First-principles data

| Compound | System | Method | Remark | min. E_seg, E(most stable segregation site) − E(most stable site in bulk Rh) [eV] |
|---|---|---|---|---|
| Al in fcc Rh (at the Σ7 (321)[-111] STGB) | 1.23 solute atoms per nm² | r²SCAN | this method missed its lab check | -0.12 |